Computed values

hexagonal Ga2PdPtZr2 [P-6m2] by LDA (remark: doubtful: it includes the strain energy of another functional's geometry) → formation energy -0.87 eV/atom
orthorhombic Ga3AlAsBi3 [Pmm2] by MACE-MPA-0 (machine-learned potential) → formation energy -0.05 eV/atom